Calculated properties

crystal, case, theory, remark, result
Mo((CH3)3CN)2 adsorbed on Si-terminated Mo3Si(110), -, r²SCAN+rVV10//rev-vdW-DF2, the same calculation in rev-vdW-DF2 missed its lab check, "formation energy relative to Mo(s), CH4(g), NH3(g) and H2(g) 4.89 eV"
fluorine incorporated in place of oxygen in a low-density amorphous InGaZnO4 network (mass density 5.24 g/cm³), "site: O, original coordination: 2 Ga (1.80, 1.87 Å) + 1 Zn (1.95 Å), Fermi level: CBM, reference states: ½F2 and ½O2", DD-PBE0, "a learned potential made the glass; not checked against measurements; one site in one model; the ion has left its site, so it's more like an interstitial near a neutral vacancy", "defect formation energy, q = -1 -0.09 eV"
CH2C(CH2)NH2 on Al-terminated θ-CuAl2(001), -, rev-vdW-DF2, this method missed its lab check, "E_form (ref. CH4(g), NH3(g), H2(g)) 2.16 eV"
interstitial H atom in the vicinity of the a-Al2O3/a-In3GaZn2O8 interface, "2.8 Å inside a-In3GaZn2O8 from interface 1, coordinated by 1 O (q = +1) or by 1 In and 1 Zn (q = -1), E_F = E_V of a-In3GaZn2O8, H2 molecule reference", HISS, one site in one model; not checked against measurements, formation energy (q = 0) 2.34 eV; formation energy (q = -1) 4.08 eV
AlCpCl adsorbed on Al-terminated Al3Ta(110), -, RPBE//rev-vdW-DF2, the same calculation in rev-vdW-DF2 missed its lab check, "formation energy relative to Al(s), CH4(g), HCl(g) and H2(g) 4.96 eV"
"TiHCl3 adsorbate on Al3Ti(110), Al-terminated", -, RPBE//rev-vdW-DF2, the same calculation in rev-vdW-DF2 missed its lab check, "E_f [reference phases: Ti(s), HCl(g), H2(g)] -4.75 eV"
N on O's site in amorphous Ga-Zn oxide (Ga:Zn = 1:5), "at an O site originally bonded to Zn at 1.90 Å, Zn at 1.95 Å, Zn at 1.99 Å, Zn at 2.06 Å, Fermi level at the conduction band minimum, against ½N2 and ½O2", DFT (r2SCAN), "a learned potential made the glass; not checked against measurements, and a related check on crystals missed; one site in one model", "defect formation energy, q = -1 3.79 eV"
Ru(chd) adsorbed on Ru(0001), "chd: 1,3-cyclohexadiene", RPBE//rev-vdW-DF2, the same calculation in rev-vdW-DF2 missed its lab check, "E_f [reference phases: Ru(s), CH4(g), H2(g)] 7.22 eV"
CH3CHC adsorbed on C49 TiSi2(021) with Si termination (a < c < b setting), -, RPBE//rev-vdW-DF2, the same calculation in rev-vdW-DF2 missed its lab check, "E_f (vs. CH4(g), H2(g)) 3.56 eV"
Cl on O's site in amorphous In-Ga-Zn oxide (In:Ga:Zn = 3:2:1), "at an O site originally bonded to Ga at 1.82 Å, Zn at 1.88 Å, In at 2.14 Å, Fermi level at the conduction band minimum, against ½Cl2 and ½O2", HSE06 (relaxed in HSE06), a learned potential made the glass; not checked against measurements; one site in one model, "defect formation energy, q = +1 2.15 eV; defect formation energy, q = -1 4.03 eV"
F-for-O substitution in amorphous In-Ga oxide with 1 In to every 2 Ga, "Fermi level at the conduction band edge, reference states ½F2 and ½O2, oxygen site with original nearest neighbors Ga (1.82 Å) and In (2.10, 2.21 Å)", DFT (r2SCAN), a learned potential made the glass; not checked against measurements; one site in one model; includes a lasting rearrangement of the glass, "defect formation energy, q = -1 0.17 eV"
interstitially incorporated C close to where the SiO2 film meets the 4H-SiC(11-20) substrate, "0.9 Å into the amorphous SiO2 from interface 1, bonded to 1 C + 1 O at charge +2, bonded to 1 O at charge -2, Fermi level at the VBM of 4H-SiC, against graphite", DFT (r2SCAN), one site in one model; includes a wider rearrangement of the stack; not checked against measurements, formation energy (q = +1) 1.39 eV
cyclo-CCCH(O)CHCH_ads at the Mo(321) surface, -, RPBE//rev-vdW-DF2, the same calculation in rev-vdW-DF2 missed its lab check, "E_form (ref. H2O(g), CH4(g), H2(g)) 5.90 eV"
an O vacancy near the interface of SiO2 on GaN(1-100), "4.3 Å into the amorphous SiO2 from interface 2, at a site bonded to 2 Si, Fermi level at the VBM of GaN, against O2 molecules", HISS, one site in one model; not converged with the cell's size; not checked against measurements, formation energy (q = +2) 0.25 eV
cyclo[CCCH2CCHCHCHCH] adsorbed on Al/Ir-terminated IrAl(110), -, r²SCAN+rVV10//rev-vdW-DF2, the same calculation in rev-vdW-DF2 missed its lab check, "E_f (vs. CH4(g), H2(g)) 10.59 eV"
fluorine interstitial defect in amorphous In-Ga-Zn oxide of metal composition In:Ga:Zn = 10:1:1, "fluoride site in the -1 state, F–cation distances 1.98 Å (Zn), 2.22 Å (In), 2.54 Å (In), E_F at the CB edge, vs. ½F2", DFT (r2SCAN), a learned potential made the glass; not checked against measurements; one site in one model, "defect formation energy, q = -1 -3.07 eV"
AlCl4 adsorbed on Al/Rh-terminated RhAl(110), -, rev-vdW-DF2, "this method missed its lab check; some starts fell apart, so it may be short-lived", "E_f [reference phases: Al(s), HCl(g), H2(g)] -5.80 eV"
oxygen interstitial defect in amorphous In-Ga-Zn oxide of metal composition In:Ga:Zn = 5:1:3, "at a site where it rests at charge 0 as a peroxide ion, with O bonded to Ga at 1.92 Å, In at 2.46 Å, In at 2.61 Å, and O bonded to Zn at 2.11 Å, In at 2.15 Å, Fermi level at the conduction band minimum, against ½O2", HISS, "a learned potential made the glass; not checked against measurements, and a related check on crystals missed; a single hole may be bound too weakly; one site in one model", "defect formation energy, q = -1 -0.21 eV"
AlF2/Rh(211), -, optB88-vdW//rev-vdW-DF2, the same calculation in rev-vdW-DF2 missed its lab check, "E_f [reference phases: Al(s), HF(g), H2(g)] -4.75 eV"
"CH2CHC(ads) on HfSi(210) (Si-term., b < c < a)", -, rev-vdW-DF2, this method missed its lab check, "E_f (vs. CH4(g), H2(g)) 2.85 eV"
PH adsorbed on Si-terminated CoSi2(111), -, optB88-vdW//rev-vdW-DF2, the same calculation in rev-vdW-DF2 missed its lab check, "E_f (vs. PH3(g), H2(g)) -0.83 eV"
TaCpN(CO) adsorbed on N-terminated ε-TaN(10-11), -, RPBE//rev-vdW-DF2, the same calculation in rev-vdW-DF2 missed its lab check, "formation energy E_f with respect to solid tantalum and gaseous CH4, H2O, NH3 and H2 5.68 eV"
CNH on the Mo/Si-terminated (110) surface of tetragonal MoSi2, -, optB88-vdW//rev-vdW-DF2, the same calculation in rev-vdW-DF2 missed its lab check, "E_form (ref. CH4(g), NH3(g), H2(g)) 1.56 eV"
SiIN(C(CH3)(NCH3))(CH3) adsorbed on Ni/Si-terminated NiSi(111), -, RPBE//rev-vdW-DF2, the same calculation in rev-vdW-DF2 missed its lab check, "formation energy relative to CH4(g), NH3(g), SiH4(g), HI(g) and H2(g) 3.83 eV"
Ir(CO)2 adsorbed on Ir(211), -, RPBE//rev-vdW-DF2, the same calculation in rev-vdW-DF2 missed its lab check, "formation energy relative to Ir(s), CH4(g), H2O(g) and H2(g) 2.10 eV"
cyclo[CCHCHCHCHCH] adsorbed on N/Ti-terminated TiN(100), -, RPBE//rev-vdW-DF2, the same calculation in rev-vdW-DF2 missed its lab check, "E_f (vs. CH4(g), H2(g)) 7.82 eV"
F-for-O substitution in amorphous In-Zn oxide with 2 In to every 1 Zn, "relative to half a molecule each of F2 and O2, electron chemical potential at the CBM, O site originally bonded to In at 2.09, 2.09 and 2.12 Å", DD-PBE0, a learned potential made the glass; not checked against measurements; one site in one model, "defect formation energy, q = +1 -1.46 eV"
substitutional F at the O site in a-InGaZnO with In:Ga:Zn = 2:1:1, "O site originally coordinated by two Zn (1.99, 2.02 Å) and two In (2.15, 2.17 Å), Fermi level at the CBM, relative to ½F2 and ½O2", hybrid DFT (HSE06), a learned potential made the glass; not checked against measurements; one site in one model, "defect formation energy, q = +1 -0.79 eV"
an interstitial O2 molecule in amorphous In-Zn oxide (In:Zn = 5:1), "at a site beside a void where it rests at charge 0 as a triplet O2 molecule, with O bonded to In at 2.64 Å, and O bonded to In at 2.47 Å, Fermi level at the conduction band minimum, against O2 gas", DD-PBE0, "a learned potential made the glass; not checked against measurements, and a related check on crystals missed; without dispersion; one site in one model", "defect formation energy, q = 0 0.95 eV; defect formation energy, q = -1 0.10 eV"
Ti(CH3CH(CH2)CH3)Cl3 adsorbed on Al-terminated γ-TiAl(110), -, r²SCAN+rVV10//rev-vdW-DF2, the same calculation in rev-vdW-DF2 missed its lab check; the slab's lower magnetic state isn't used, "formation energy relative to Ti(s), CH4(g), HCl(g) and H2(g) -3.51 eV"
interstitial O in amorphous In-Ga-Zn oxide (In:Ga:Zn = 3:1:1), "at a site where it rests at charge 0 as a peroxide ion, with O bonded to In at 2.19 Å, In at 2.25 Å, and O bonded to Zn at 2.05 Å, In at 2.23 Å, Fermi level at the conduction band minimum, against ½O2", hybrid DFT (HSE06), "a learned potential made the glass; not checked against measurements, and a related check on crystals missed; a single hole may be bound too weakly; one site in one model", "defect formation energy, q = -1 0.67 eV"
"CHCHCHCCH adsorbate on RuAl(100), Al-terminated", -, r²SCAN+rVV10//rev-vdW-DF2, the same calculation in rev-vdW-DF2 missed its lab check, "E_f (vs. CH4(g), H2(g)) 6.96 eV"